An O atom (neighbours In at 2.09 Å (which has 5 O), In at 2.19 Å (6 O), In at 2.37 Å (6 O), In at 2.45 Å (6 O)) in a-InGaZnO (In:Ga:Zn = 5:1:6) (defect-free, quenched sample 3, 1 eV broadening, energy scale calibrated to ZnO's measured peak) was studied in LAK with a full core hole on r2SCAN geometries (remark: not checked against measurements; a learned potential made the glass), where its O K-edge XAS peak cross-section (1st of 2 peaks) equals 0.99 Mb and its oxygen K-edge photoabsorption cross section at peak 2 of 2 equals 0.81 Mb.
Within r2SCAN with a full core hole, an O atom (neighbours In at 2.04 Å (which has 4 O), In at 2.09 Å (5 O), In at 2.14 Å (4 O)) in amorphous form of In$_{2}$O$_{3}$ (defect-free, quenched sample 3, 1 eV broadening, energy scale calibrated to ZnO's measured peak) (remark: not checked against measurements; a learned potential made the glass) is found to have an O K-edge XAS peak cross-section (1st of 4 peaks) of 0.91 Mb, an oxygen K-edge photoabsorption cross section at peak 2 of 4 of 0.89 Mb, an O K-edge absorption cross section at the 3rd of 4 peaks of 0.58 Mb and an O K-edge absorption cross section at the 4th of 4 peaks of 0.33 Mb.
Within LAK with a full core hole on r2SCAN geometries, an O atom (neighbours Zn at 1.87 Å (which has 4 O), Zn at 1.87 Å (3 O), In at 2.05 Å (5 O); 2.54 Å from the defect) at an O vacancy (charge +2; the missing O was bonded to 1 In, 1 Ga and 1 Zn; nearest metals In at 2.1 Å, Zn at 2.2 Å, Ga at 2.4 Å, Zn at 2.9 Å and Zn at 3.0 Å) in amorphous form of InGaZnO$_{4}$ (1 eV broadening, energy scale calibrated to ZnO's measured peak) (remark: not checked against measurements; a learned potential made the glass) is found to have an O K-edge XAS peak cross-section (1st of 2 peaks) of 0.92 Mb and an oxygen K-edge photoabsorption cross section at peak 2 of 2 of 0.51 Mb.
Within LAK with a full core hole on r2SCAN geometries, an O atom (neighbours Ga at 1.85 Å (which has 3 O), Zn at 1.99 Å (4 O), In at 2.17 Å (5 O); 2.41 Å from the defect) at an O vacancy (charge 0; the missing O was bonded to 1 In, 2 Ga and 1 Zn; nearest metals Ga at 1.7 Å, Ga at 1.7 Å, Zn at 1.8 Å, In at 2.7 Å and Ga at 3.2 Å) in amorphous In-Ga-Zn oxide (In:Ga:Zn = 1:3:6) (1 eV broadening, energy scale calibrated to ZnO's measured peak) (remark: not checked against measurements; a learned potential made the glass) is found to have an O K-edge XAS peak cross-section (1st of 3 peaks) of 0.79 Mb, an oxygen K-edge photoabsorption cross section at peak 2 of 3 of 0.96 Mb and an O K-edge absorption cross section at the 3rd of 3 peaks of 0.50 Mb.
An O atom (of a hydroxyl; neighbours Zn at 2.03 Å (which has 4 O), Zn at 2.08 Å (4 O), In at 2.28 Å (6 O); H at 0.996 Å; 1.0 Å from the defect) at interstitial H (charge +1; as a hydroxyl; nearest metals Zn at 2.3 Å, Zn at 2.6 Å, In at 2.6 Å, In at 2.6 Å and Ga at 2.8 Å) in a-InGaZnO (In:Ga:Zn = 5:1:3) (1 eV broadening, energy scale calibrated to ZnO's measured peak) was studied in r2SCAN with a full core hole (remark: not checked against measurements; a learned potential made the glass), where its absorption cross-section at the only O K-edge peak equals 1.89 Mb.
An O atom (neighbours Ga at 1.87 Å (which has 4 O), Zn at 1.95 Å (4 O), In at 2.15 Å (6 O), In at 2.24 Å (6 O)) in a-InGaZnO (In:Ga:Zn = 1:3:2) (defect-free, quenched sample 2, 1 eV broadening, energy scale calibrated to ZnO's measured peak) was studied in r2SCAN with half a core hole (remark: not checked against measurements; a learned potential made the glass), where its O K-edge XAS peak cross-section (1st of 3 peaks) equals 1.02 Mb, its oxygen K-edge photoabsorption cross section at peak 2 of 3 equals 0.99 Mb and its O K-edge absorption cross section at the 3rd of 3 peaks equals 1.03 Mb.
Within r2SCAN with a full core hole, an O atom (neighbours Zn at 1.96 Å (which has 4 O), Zn at 2.06 Å (5 O), In at 2.08 Å (5 O), Zn at 2.14 Å (4 O)) in a-InGaZnO (In:Ga:Zn = 3:1:1) (defect-free, quenched sample 4, 1 eV broadening, energy scale calibrated to ZnO's measured peak) (remark: not checked against measurements; a learned potential made the glass) is found to have an O K-edge XAS peak cross-section (1st of 4 peaks) of 0.86 Mb, an oxygen K-edge photoabsorption cross section at peak 2 of 4 of 0.77 Mb, an O K-edge absorption cross section at the 3rd of 4 peaks of 0.54 Mb and an O K-edge absorption cross section at the 4th of 4 peaks of 0.42 Mb.
Within LAK with a full core hole on r2SCAN geometries, an O atom (neighbours Ga at 1.88 Å (which has 4 O), In at 2.14 Å (6 O), In at 2.22 Å (5 O), In at 2.24 Å (6 O)) in a-InGaZnO (In:Ga:Zn = 10:1:1) (defect-free, quenched sample 1, 1 eV broadening, energy scale calibrated to ZnO's measured peak) (remark: not checked against measurements; a learned potential made the glass) is found to have an O K-edge XAS peak cross-section (1st of 2 peaks) of 1.17 Mb and an oxygen K-edge photoabsorption cross section at peak 2 of 2 of 0.80 Mb.